{"formula": "MnP-type SnPd", "xc": "GGA-PBE", "magnetic moment [μB/atom]": 0.00}
{"formula": "Mn2Cs3F9", "sg": "C2", "xc": "r²SCAN+U+rVV10", "remark": "the magnetic order is undecided", "magnetic moment [μB/atom]": 0.57}
{"formula": "Cu2Ni2Ca3Si4", "sg": "Immm", "xc": "r2SCAN meta-GGA", "magnetic moment [μB/atom]": 0.00}
{"formula": "SrBa3B8O16", "sg": "P2/c", "xc": "r²SCAN+rVV10", "magnetic moment [μB/atom]": 0.00}
{"formula": "TaReB2", "sg": "Amm2", "xc": "r2SCAN meta-GGA", "magnetic moment [μB/atom]": 0.00}
{"formula": "LuLaCs2O4", "sg": "P-3m1", "xc": "r²SCAN+rVV10", "magnetic moment [μB/atom]": 0.00}
{"formula": "NaO3", "sg": "Imm2", "xc": "GGA-PBEsol", "magnetic moment [μB/atom]": 0.00}
{"formula": "Cu2TiZr", "sg": "Fm-3m", "xc": "r2SCAN meta-GGA", "magnetic moment [μB/atom]": 0.46}